Calculated properties

Crystal & Symmetry & Theory & Result \\
\hline
Cs$_2$Hg$_6$Te$_7$ & P4$_2$nm & r2SCAN+rVV10 & density 6.92 g/cm³; energy above competing phases 39 meV/atom; cohesive energy 1.95 eV/atom \\
CaEuO$_5$Sc$_2$ & Cmcm & r2SCAN & density 5.21 g/cm³; energy above competing phases 37 meV/atom; cohesive energy 6.47 eV/atom; states at Fermi level 0.09 per eV per atom \\